Simulation summary

a shorted capacitor of tetragonal (P4mm) PbZr0.5Ti0.5O3 (001) between NiO2-ended LaNiO3(001) electrodes, 17 cation planes thick, ending in PbO, ordered alloy, cubic perovskite LaNiO3 strained to fit the film, abrupt single-domain model, at the interface that the polarization points toward / r²SCAN+rVV10 (remark: not checked against measurements; the electrode is strained by up to 5.1%) / areal density of contacts from the film's Pb to the electrode's La 6.3 per nm² / shortest length of contacts from the film's Pb to the electrode's La 3.48 Å / mean length of contacts from the film's Pb to the electrode's La 3.48 Å